Calculated properties

[r2SCAN+U] La2NiOsO6 (R-3): 300 K effective density of valence-band states N_V = 5.6e+20 per cm³, splitting between the top valence band and the next same-spin band = 2.04 eV, ΔE to VB top of opposite spin = 0.30 eV